Simulation summary

* sinoite (Si₂N₂O), aluminum-on-silicon substitution, on 1 of 12 sublattice sites: PW91 (remark: doubtful: it includes the strain energy of another functional's geometry) energy of substitution 1.41 eV
* W₂NbTaAs₈ in Cm, No. 8: DFT (PBE) DOS within ~0.4 eV of EF 0.342 states/eV per atom